According to DFT-PBEsol, monoclinic Co₈SiGe₃ (space group Pm, monoclinic) has an enthalpy of formation of -0.29 eV atom⁻¹. At the DFT-r2SCAN level, monoclinic Pd₃AuZn (space group C2/c, monoclinic) shows an enthalpy of formation of -0.30 eV atom⁻¹.